Computed values

With rev-vdW-DF2//r2SCAN+rVV10, we obtain for the reaction SiH2Cl2(g) → SiHCl2* + H* (dissociative adsorption) at the two atoms of one dimer (bare Si and bare Si) on otherwise H-covered Si(001)-2×1 (2.36 nm² cell) (remark: not checked against measurements) an adsorption energy of the reactant before it reacts (negative values mean binding) of -0.33 eV and a product energy referenced to the separated reactants of -2.28 eV.